Simulation summary

Compound  Space group  System  Functional  Remark  Result
monoclinic hafnium oxide  -  Sn_Hf–Ta_Hf pair, charge +1, atom: Ta with 7 O at 1.94 to 2.23 Å, part of the defect  PBEsol ΔSCF on r2SCAN geometries  such values missed their lab check, which had only other elements; the frozen core may make Ta's shifts 10 to 20% too large  core-level Ta 4f binding-energy shift (relative to Ta on Hf's site at charge +1) -0.10 eV
HfZrO4  Pc  La on Zr's site next to Ta on Hf's site, polar orthorhombic phase, Hf and Zr in alternate (001) planes, charge 0, atom: Ta with 7 O at 1.93 to 2.30 Å, part of the defect  r2SCAN ΔSCF  such values missed their lab check, which had only other elements; the frozen core may make Ta's shifts 10 to 20% too large  core-level Ta 4f binding-energy shift (relative to Ta on Hf's site at charge +1) -0.28 eV; initial-state part of the Ta 4f shift (relative to Ta on Hf's site at charge +1) -0.30 eV; final-state (screening) part of the Ta 4f shift (relative to Ta on Hf's site at charge +1) 0.02 eV